DFT results

conversion of surface-bound cyclo[C(C(C)(CH<sub>3</sub>))CHCHC(CH<sub>3</sub>)CHCH] to cyclo[C(C(C)(CH<sub>3</sub>))CHCHC(CH<sub>2</sub>)CHCH] by O adatoms, with OH* as co-product, on Ru(0001) / rev-vdW-DF2 / C-H distance in the transition state (breaking bond) 1.40 Å / H-O distance in the transition state (forming bond) 1.27 Å / magnitude of the transition state's imaginary frequency (rigid slab) 1467 cm-1 / net Bader charge on the adsorbate in the transition state -1.53 e / zero-point correction to the forward barrier -0.15 eV
conversion of the ring species cyclo[CCHCH(O)CHCHCH]* to cyclo[CCCH(O)CHCHCH]* with release of H* onto Mo(110) / rev-vdW-DF2 / C-H distance in the transition state (breaking bond) 1.49 Å / magnitude of the transition state's imaginary frequency (rigid slab) 1006 cm-1 / net Bader charge on the adsorbate in the transition state -2.03 e / zero-point correction to the forward barrier -0.14 eV